Compound, Case, Functional, Remark, Result
MoN/β-Ga2O3(010) interface, -, r2SCAN with HSE06 band edges, this method failed its lab check, n-type Schottky barrier 0.09 eV; p-type Schottky barrier 4.10 eV
ZrRh3(100) [Pm-3m]/Sr2Si(001) [Pnma] interface, -, r2SCAN+rVV10 with HSE06 band edges, this method failed a lab check: a barrier's change between two metals on one substrate, n-type Schottky barrier 0.38 eV; p-type Schottky barrier 0.41 eV
VH2(111) [Fm-3m]/HfO2(111) [Fm-3m] interface, -, r2SCAN+rVV10 with HSE06 band edges, this method failed a lab check: a barrier's change between two metals on one substrate, n-type Schottky barrier 1.61 eV; p-type Schottky barrier 3.82 eV
Sb_Si substitutional impurity at the TiSi(101)∥Si(001) interface, 1.69 x 10^14 cm^-2, HSE06 hybrid DFT, a nearly equal site gives another shift; an idealized interface; the same calculation in r2SCAN failed its lab check, n-type Schottky barrier height 0.22 eV; Schottky barrier height for holes 0.94 eV
Pt(111)/bixbyite-type In2O3(110), -, r2SCAN+rVV10 with HSE06 band edges, -, n-type Schottky barrier 0.21 eV
Re3B/O-terminated diamond(001) interface, -, r2SCAN with HSE06 band edges, this method failed its lab check, n-type Schottky barrier 3.31 eV; p-type Schottky barrier 1.99 eV
Co(0001)/LiYF4(112), -, r2SCAN+rVV10 with HSE06 band edges, -, n-type Schottky barrier 4.05 eV
La/InAlAs2(110) interface, -, r2SCAN with HSE06 band edges, this method failed a lab check: a barrier's change between two contacts on one III–V crystal; this method failed a lab check: a barrier's change between two nitrides or other such compounds on Si or Ge, n-type Schottky barrier 0.41 eV; p-type Schottky barrier 0.95 eV